1. Sr2PtGa in P2_1/m, monoclinic: r²SCAN N(E_F) including spin-orbit coupling 0.57 per eV per atom
2. Hf2Co3Ru in P6_3/mmc, hexagonal: r²SCAN formation energy per atom -0.3 eV per atom
3. ordered InSn0.5Ge0.5P2 in Fmm2, orthorhombic: r²SCAN formation energy per atom -0.1 eV per atom
4. V5B2Sb in I4/mcm: r²SCAN net spin moment 0.0 μB per atom
5. C18H16N4O in C2/c, monoclinic: r²SCAN+rVV10 per-atom electron population of the occupied C(2p) states 2.8, mean energy of the filled carbon 2p states measured from the valence band edge -5.02 eV, per-atom electron population of the occupied H(1s) states 0.7, mean energy of the filled hydrogen 1s states measured from the valence band edge -6.39 eV, per-atom electron population of the occupied O(2p) states 5.1, mean energy of the filled oxygen 2p states measured from the valence band edge -3.22 eV
6. Rb3Tl3HgF8 in R-3m, rhombohedral: r²SCAN calculated band gap E_g 3.2 eV
7. TiMn6Al6 in Imm2, orthorhombic: r²SCAN (remark: metallic, and in good metals electrons carry most of the heat) K/μ 1.21, speed of longitudinal sound waves 6.55 km s⁻¹, transverse elastic wave velocity v_t 4.11 km s⁻¹, v_m 4.52 km s⁻¹, θ_D 550 K, minimum lattice thermal conductivity κ_min 1.4 W/mK
8. Zr6Pt2P in P-62m, hexagonal: r²SCAN intensity reflection coefficient at 450 nm 48 %, intensity reflection coefficient at 550 nm 54 %, intensity reflection coefficient at 633 nm 61 %, intensity reflection coefficient at 650 nm 62 %
9. MnIrPt6 in C2/m, monoclinic: r²SCAN ω_p 2.98 eV, Fermi velocity v_F (rms) 2.22 ×10⁵ m/s, bulk resistivity × electron mean free path 13.9 ×10⁻¹⁶ Ω m², ħω_p,min 2.62 eV, largest principal plasma frequency 3.22 eV, best-axis ρλ 11.9 ×10⁻¹⁶ Ω m²
10. CoSn2O5 in Cmcm, orthorhombic: r²SCAN+U highest spin moment in any atom-centred sphere 2.56 μ_B
11. Sr2CaPd3Bi4 in P-4m2, tetragonal: r²SCAN+rVV10 mean imaginary part of the interband dielectric function from 800 to 2500 nm 25
12. La5Nb2O12 in C2/m, monoclinic: r²SCAN bulk modulus B_0 141 GPa
13. SrPtAgAl5 in Imm2: r²SCAN Sr 4d partial density of states at the Fermi level per eV per Sr atom 0.26, Pt 5d partial density of states at the Fermi level per eV per Pt atom 0.16, Ag 4d partial density of states at the Fermi level per eV per Ag atom 0.050, Al 3p partial density of states at the Fermi level per eV per Al atom 0.24
14. Rb2Np3RuO12 in R-3m, rhombohedral: r²SCAN N(E_F) including spin-orbit coupling 0.11 per eV per atom
15. NdPtSb in P63mc: r²SCAN unscreened free-electron (Drude) plasma energy 2.18 eV, smallest principal value of unscreened ħω_p 1.58 eV, lowest plasmon excitation energy 13.77 eV, solar absorptance of an opaque sample 50 %, VLT (10 nm film) 28 %, spectral width of the hyperbolic regime 0.00 eV
16. La2H2I3Cl in P3m1, trigonal: r²SCAN+rVV10 average volume of lanthanum atoms by Bader partitioning 20.8 Å3, average volume of hydrogen atoms by Bader partitioning 9.0 Å3, average volume of iodine atoms by Bader partitioning 44.1 Å3, average volume of chlorine atoms by Bader partitioning 31.7 Å3